First-principles data

BaCaSbBr (R-3m) by DFT (LDA) -> electron effective mass m* 0.65 m₀
Li2BeSi (F-43m) by DFT (LDA) (remark: doubtful: the gap is so narrow that the bands may be inverted) -> electron effective mass m* 0.41 m₀
HgNa2SiS3Te (Cm, no. 8) by DFT-r2SCAN -> electron effective mass m* 0.23 m₀
HgCdZnMgSe4 (I-4, no. 82) by rev-vdW-DF2 -> electron effective mass m* 0.06 m₀
Cu2NaPSeS3 (Cm, no. 8) by PBEsol+U (remark: doubtful) -> electron effective mass m* 0.24 m₀
SrBaSTe (R3m, no. 160) by DFT-PBEsol -> electron effective mass m* 0.38 m₀
ordered Sc0.5In0.5N (P4/nmm, no. 129) by DFT (LDA) (remark: doubtful: the gap is so narrow that the bands may be inverted) -> electron effective mass m* 0.28 m₀
SnGa3CN3 (Pm, no. 6) by mBEEF -> electron effective mass m* 0.14 m₀